First-principles data

At the MACE-MPA-0 (machine-learned potential) level, ScAl2CNO (R-3m) (remark: without LO-TO splitting) shows a top zone-centre optical mode of 680 cm^-1.
At the PBEsol level, HfZr3CN3 (P3m1) (remark: without LO-TO splitting) shows a top zone-centre optical mode of 679 cm^-1.
According to PET-OMat-S (machine-learned potential), Al7PAs6 (R3m) (remark: without LO-TO splitting) has a top zone-centre optical mode of 429 cm^-1.
According to HSE06, Mn4AlC (I422) (remark: without LO-TO splitting) has a top zone-centre optical mode of 667 cm^-1.
According to PBEsol, Nb2TaMo2 (I4/mmm) (remark: without LO-TO splitting) has a top zone-centre optical mode of 247 cm^-1.
According to HSE06, Cu3AsSe4 (P-43m) (P = 1.5 GPa) (remark: without LO-TO splitting) has a top zone-centre optical mode of 255 cm^-1.
According to PBEsol, Sc2InYN4 (P4mm) (remark: without LO-TO splitting) has a top zone-centre optical mode of 605 cm^-1.
According to rigid-ion Morse (force field), rhombohedral Ca3SiO5 (R3m) (ε_biax = -2.4% in the (10-10) plane) (remark: without LO-TO splitting) has a top zone-centre optical mode of 1002 cm^-1.
According to PBEsol, Ba2WO5 (Pnma) (+1.2% uniaxial strain along [100]) (remark: without LO-TO splitting) has a top zone-centre optical mode of 827 cm^-1.
According to PBEsol, Ba2Mg (I4/mmm) (on the lattice of Ba2Al) (remark: without LO-TO splitting) has a top zone-centre optical mode of 179 cm^-1.
At the PBEsol level, Fe5SiAs (P4/mmm) (-3% (001) biaxial strain, out-of-plane dimension fixed) (remark: without LO-TO splitting) shows a top zone-centre optical mode of 381 cm^-1.
At the PBEsol level, Sc2GaN3 (I4/mmm) (remark: without LO-TO splitting) shows a top zone-centre optical mode of 647 cm^-1.
At the PET-MAD-S 1.6 (machine-learned potential) level, Mg3Hf4Zr2 (P-1) (P = 1 GPa) (remark: without LO-TO splitting) shows a top zone-centre optical mode of 233 cm^-1.
At the HSE06 level, GeSe2 (I4/mcm) (cell parameters taken from PbSe2) (remark: without LO-TO splitting) shows a top zone-centre optical mode of 254 cm^-1.
According to PBEsol, V4Cr (I4/m) (remark: without LO-TO splitting) has a top zone-centre optical mode of 284 cm^-1.
According to HSE06, Sr2ZnS2F2 (P-4m2) (remark: without LO-TO splitting) has a top zone-centre optical mode of 346 cm^-1.
According to BLYP, SrAg2Se2 (P-3m1) (remark: without LO-TO splitting) has a top zone-centre optical mode of 151 cm^-1.
At the r2SCAN level, CsScSe2 (C2/c) (remark: without LO-TO splitting) shows a top zone-centre optical mode of 370 cm^-1.
According to r2SCAN, NaCuHgSnSe4 (I-4) (remark: without LO-TO splitting) has a top zone-centre optical mode of 231 cm^-1.
At the HSE06 level, AuZn (P-6m2) (cell parameters taken from AuAl) (remark: without LO-TO splitting) shows a top zone-centre optical mode of 153 cm^-1.
At the PET-OMat-S (machine-learned potential) level, B2CTe (I-42d) (remark: without LO-TO splitting) shows a top zone-centre optical mode of 834 cm^-1.
At the LDA level, Cs3AuI2 (I4/mmm) (remark: without LO-TO splitting) shows a top zone-centre optical mode of 83 cm^-1.
At the PBEsol level, Li6PO5I (F-43m) (remark: without LO-TO splitting) shows a top zone-centre optical mode of 997 cm^-1.
At the rVV10 level, TiMoTe4 (P-6m2) (remark: without LO-TO splitting) shows a top zone-centre optical mode of 269 cm^-1.